Task: estimate the r2SCAN meta-GGA result for a neutral In-on-Sb antisite defect (next to 3 Al and 1 In) in trigonal AlIn2Sb2As [P3m1, trigonal] (relative to the pure elements, supercell of 24 atoms) (remark: doubtful: it includes the strain energy of another functional's geometry).
Answer: formation energy E_f 1.92 eV